We ran r2SCAN+rVV10+SOC on VHfNbC3(11-20) surface in P3m1 (film thickness 9.4 Å) (remark: doubtful: it includes the strain energy of another functional's geometry) and found that its surface energy is 3.66 J/m². When the (010) surface of GaNbO4 in Pnc2 (4.7 Å film) is calculated with PBEsol, the surface energy is 1.02 J/m².